Calculated properties

Sc2GaAlC (space group P4/mmm)
functional: r²SCAN
Al 3p orbital occupancy per atom: 1.9
C 2p orbital occupancy per atom: 3.7
band center ε_2p − E_F of occupied C states: -3.67 eV